Compound, Space group, System, Theory, Remark, Result
TiSi2, Cmcm, K on Ti's site, r2SCAN, -, Bader charge of K 0.43 e; magnetic moment of K 0 μB; relaxation volume 17.6 Å³; shortest K-Si distance 2.67 Å; shortest K-Ti distance 3.29 Å
tantalum nitride (TaN), P-62m, "K(Ta) center, most stable of the symmetry-inequivalent sites", r2SCAN, -, Bader charge of K 0.57 e; magnetic moment of K 0 μB; relaxation volume 5.5 Å³; shortest K-N distance 2.31 Å; shortest K-Ta distance 3.00 Å
molybdenum monocarbide (MoC), P-6m2, "vacancy-mediated K diffusion, Mo-site substitutional–vacancy pair, vacancy also on the Mo site", r2SCAN, -, Bader charge of K (in the lowest state) 0.63 e; magnetic moment of K (in the lowest state) 0 μB; relaxation volume (in the lowest state) 5.8 Å³; shortest K-C distance (in the lowest state) 2.41 Å; shortest K-Mo distance (in the lowest state) 2.96 Å
an extra K atom in amorphous MoN, -, "relaxed from the largest voids, mean over sites", r2SCAN, a learned potential made the glass, Bader charge of K (at the easiest hop's saddle) 0.69 e; Bader volume of K (at the easiest hop's saddle) 14.5 Å³; magnetic moment of K (at the easiest hop's saddle) 0 μB; distance from K to its nearest atom (at the easiest hop's saddle) 2.35 Å
zirconium nitride (ZrN), Fm-3m, K(Zr) center, r2SCAN, -, Bader charge of K 0.61 e; magnetic moment of K 0 μB; relaxation volume 6.3 Å³; shortest K-N distance 2.45 Å